[DFT (r2SCAN)] Cu2AgAu2Zn2 in #12: computed band gap = 0.00 eV